Computed values

## SrZn2Al2Ge2 (P-3m1)
r2SCAN results
theoretical density: 4.48 g cm⁻³
energy relative to competing phases: 152 meV per atom
cohesive energy per atom: 3.02 eV per atom
D(EF): 0.19 per eV per atom

## SrCu4Zn2 (Pnma)
r2SCAN results
theoretical density: 7.15 g cm⁻³
energy relative to competing phases: 56 meV per atom
cohesive energy per atom: 2.99 eV per atom
D(EF): 0.40 per eV per atom

## Si3B4O12 (Fdd2)
r2SCAN+rVV10 results
theoretical density: 2.19 g cm⁻³
energy relative to competing phases: 50 meV per atom
cohesive energy per atom: 6.61 eV per atom

## MgAl2SiP4 (I-42m)
r2SCAN+rVV10 results
theoretical density: 2.32 g cm⁻³
energy relative to competing phases: 8 meV per atom
cohesive energy per atom: 4.15 eV per atom

## KZnGa3P4 (R3m)
r2SCAN results
theoretical density: 3.78 g cm⁻³
energy relative to competing phases: 41 meV per atom
cohesive energy per atom: 3.22 eV per atom

## BaFe2N2 (Cmmm)
r2SCAN results
theoretical density: 5.47 g cm⁻³
energy relative to competing phases: 457 meV per atom
cohesive energy per atom: 4.24 eV per atom

## NaMoO2 (R-3m)
r2SCAN+U results
theoretical density: 5.35 g cm⁻³
energy relative to competing phases: -82 meV per atom

## Al2Si (P63/mmc)
r2SCAN results
theoretical density: 2.91 g cm⁻³
energy relative to competing phases: 238 meV per atom
cohesive energy per atom: 3.71 eV per atom
D(EF): 0.36 per eV per atom